Calculations on a Si–F defect pair (Si_Zr–F_i) in monoclinic O2Zr (space group P21/c, No. 14) (charge -1, C1 symmetry) with PBEsol at r2SCAN's lattice yield a Si-F bond distance at the defect site of 1.548 Å.